[r²SCAN+rVV10] KAuBr2 (potassium gold bromide) in I-42m, No. 121: formation energy = -1.03 eV atom⁻¹
[r2SCAN meta-GGA] Pt3Ga2Al3Si in Imm2: formation energy = -0.80 eV atom⁻¹
[r²SCAN+rVV10] Zr2Ni2GaSb (zirconium nickel gallium antimonide) in P-4m2, No. 115: formation energy = -0.78 eV atom⁻¹
[r²SCAN+rVV10] Zn2SbI in I-42d: formation energy = -0.24 eV atom⁻¹
[r2SCAN meta-GGA] CuGe2P3 in Imm2: formation energy = -0.13 eV atom⁻¹
[r2SCAN meta-GGA] Li6NiSi2 (lithium nickel silicide) in P3m1, No. 156: formation energy = -0.23 eV atom⁻¹
[r²SCAN+D4] CuScCl4 (copper scandium chloride) in I41/a, No. 88: formation energy = -1.75 eV atom⁻¹
[r2SCAN meta-GGA] LiB3 (lithium boride) in I-4m2, No. 119: formation energy = -0.13 eV atom⁻¹
[r2SCAN meta-GGA] RbGaCr2O8 (rubidium gallium chromium oxide) in C2/m, No. 12: formation energy = -1.97 eV atom⁻¹
[rev-vdW-DF2] Y2PI2 in P-3m1, No. 164: formation energy = -1.61 eV atom⁻¹
[r2SCAN meta-GGA] ordered Cs0.5Na0.5BF4 in R-3, No. 148: formation energy = -3.21 eV atom⁻¹
[r2SCAN meta-GGA] Tl2SrO2 (thallium strontium oxide) in R-3m, No. 166: formation energy = -1.63 eV atom⁻¹